Relaxed structures from a DFT study of these cases:
- interstitial C in Al5Mo (R-3c)
- the rearranged defect that began as C on Al's site in Al5Mo (R-3c)
- interstitial C next to a vacancy of Al in Al5Mo (R-3c)
- the rearranged defect that began as C on Mo's site in Al5Mo (R-3c)

They can include metastable forms and reference structures, such as a clean host or a free molecule. Learned potentials proposed many of the starting structures, and made any amorphous part.

A periodic cell (Al160CMo31), relaxed in r2SCAN:
192
Lattice="-9.8072 5.6622 8.7385 9.8072 5.6622 8.7385 0 11.3244 -8.7385" pbc="T T T"
Al -0.815 9.953 -6.555
Al 1.593 11.301 -6.592
Al 2.373 12.831 -4.453
Al -0.097 8.461 -4.429
Al 2.161 9.897 -4.384
Al -2.472 12.753 -4.434
Al -0.083 11.331 -4.261
Mo 4.886 14.107 -4.348
Al 0.85 4.358 -2.179
Al -1.587 5.66 -2.175
Al 0.809 7.277 -2.195
Al -1.498 8.643 -2.154
Al -4.045 9.87 -2.172
Al -1.695 11.349 -2.172
Al 3.226 11.406 -2.179
Al 0.843 12.708 -2.221
Al -4.066 12.781 -2.186
Al -1.608 14.111 -2.194
Al 3.292 14.137 -2.161
Al 0.762 15.539 -2.185
Al 5.675 15.556 -2.185
Al 3.29 8.48 -2.127
Al 0.031 11.213 -0.16
Al -0.005 2.848 -0.08
Al -2.444 7.105 -0.068
Al 4.913 11.302 -0.068
Al -7.367 15.573 -0.064
Al -2.445 15.567 -0.078
Al 2.443 15.565 -0.051
Al 7.363 15.571 -0.063
Al 2.431 7.058 -0.03
Mo -4.908 8.505 0.011
Al 2.402 9.876 0.012
Al -4.91 11.344 -0.05
Mo 2.45 12.723 -0.007
Mo -2.477 12.754 0.005
Mo 7.382 12.75 0.025
Al 0.003 14.102 0.042
Al -4.889 14.154 0.032
Mo 0.002 16.979 -0.008
Mo 4.905 16.979 -0.003
Al 0.003 5.683 0.058
Mo -0.022 8.451 0.083
Al -2.441 9.93 0.072
Al 4.911 14.146 0.076
Al -0.82 12.663 2.145
Al -5.752 15.615 2.102
Al -0.778 1.425 2.183
Al -3.292 2.883 2.179
Al 1.58 2.905 2.156
Al -0.848 4.223 2.175
Al -3.227 5.675 2.178
Al 1.676 5.667 2.185
Al -5.743 7.139 2.188
Al -0.847 7.112 2.2
Al 4.059 7.105 2.195
Al 1.617 8.446 2.201
Al 6.513 8.447 2.197
Al -3.289 8.465 2.186
Al -5.672 9.945 2.196
Al -0.778 9.907 2.194
Al 4.12 9.906 2.173
Al 1.609 11.345 2.169
Al -3.313 11.395 2.195
Al 6.506 11.362 2.185
Al 4.061 12.689 2.181
Al -5.782 12.773 2.215
Al -8.132 14.138 2.157
Al 1.684 14.142 2.177
Al -3.17 14.162 2.168
Al 6.595 14.155 2.192
Al -0.818 15.596 2.168
Al 4.062 15.608 2.185
Al -3.276 16.926 2.161
Al 1.614 16.938 2.183
Al 6.518 16.944 2.18
Al -5.695 18.329 2.205
Al -0.764 18.392 2.178
Mo -0.016 2.857 4.35
Al 4.903 5.647 4.308
Al -4.907 5.669 4.302
Al -0.001 5.661 4.309
Al -7.357 9.907 4.319
Al -2.46 9.923 4.309
Al 2.453 9.909 4.309
Al 7.352 9.918 4.313
Al 0.002 14.142 4.3
Al -4.819 14.179 4.292
Al 4.904 14.156 4.312
Al -2.425 18.394 4.316
Al 2.453 18.399 4.308
Al -2.457 4.256 4.424
Al 2.442 4.259 4.431
Mo -7.357 7.088 4.364
Mo -2.459 7.085 4.37
Mo 2.456 7.069 4.38
Mo 7.356 7.073 4.372
Al -4.908 8.509 4.433
Al -0.003 8.491 4.441
Al 4.903 8.492 4.433
Mo 0.002 11.321 4.366
Mo 4.901 11.324 4.368
Mo 9.798 11.327 4.365
Mo -4.918 11.385 4.39
Al -7.414 12.655 4.43
Al 2.452 12.736 4.425
Al -2.43 12.752 4.432
Mo -2.409 15.568 4.371
Mo 2.453 15.567 4.367
Mo 7.349 15.573 4.365
Al -4.795 17.001 4.386
Al 0.005 16.98 4.432
Al 4.902 16.981 4.431
Al 7.341 12.743 4.459
C -5.972 15.597 5.345
Al -4.135 4.246 6.539
Al -6.518 5.707 6.542
Al -1.612 5.705 6.547
Al 8.197 5.71 6.549
Al -8.967 7.049 6.549
Al -4.065 7.041 6.542
Al -4.155 15.538 6.546
Al 0.841 18.442 6.548
Al 3.291 19.778 6.546
Al 3.292 5.704 6.562
Al 0.841 7.024 6.555
Al 5.745 7.03 6.551
Al -6.592 8.496 6.556
Al -1.69 8.498 6.553
Al 3.218 8.495 6.555
Al 8.121 8.508 6.55
Al -4.067 9.958 6.562
Al 0.844 9.952 6.555
Al 5.753 9.964 6.554
Al -6.5 11.276 6.586
Al -1.611 11.283 6.559
Al 3.298 11.285 6.554
Al -4.106 12.734 6.589
Al 0.766 12.74 6.553
Al 5.684 12.754 6.565
Al -1.624 14.205 6.568
Al 3.3 14.201 6.553
Al 0.839 15.522 6.551
Al -1.706 16.971 6.568
Al 3.221 16.985 6.553
Al -4.041 18.428 6.591
Al -1.609 19.767 6.556
Mo -4.893 5.668 8.697
Mo 9.799 5.672 8.723
Al -4.908 8.477 8.688
Al 0 8.489 8.677
Al 4.904 8.496 8.673
Mo -7.353 9.894 8.744
Mo -2.448 9.896 8.748
Mo 2.451 9.909 8.738
Mo 7.348 9.911 8.737
Al -2.444 12.732 8.694
Al 2.453 12.744 8.678
Mo 0.008 14.151 8.745
Al 0.002 16.983 8.667
Mo 2.448 18.406 8.731
Al -7.354 7.09 8.782
Al -2.451 7.079 8.79
Al 2.452 7.076 8.801
Al 7.353 7.081 8.793
Al -4.902 11.308 8.82
Al 0.001 11.322 8.803
Al 4.906 11.334 8.798
Mo -4.883 14.124 8.77
Al -2.456 15.568 8.808
Al 2.457 15.573 8.794
Al -0.007 19.816 8.782
Al 4.138 7.075 10.92
Al -3.308 8.513 10.932
Al 1.611 8.537 10.922
Al -5.755 9.825 10.935
Al -0.847 9.858 10.926
Al 4.062 9.867 10.917
Al -3.219 11.319 10.928
Al 1.688 11.328 10.923
Al -0.836 12.782 10.932
Al 1.612 14.119 10.924
Al -0.776 15.566 10.926
Al 1.601 17.011 10.908
Al -0.852 18.34 10.915
Al -0.001 11.326 13.046
Mo -0.001 8.489 13.103
Mo 4.903 8.491 13.099
Al -2.455 9.898 13.171
Al 2.452 9.909 13.164
Al 0.004 14.168 13.18
Al 0.764 9.912 15.283
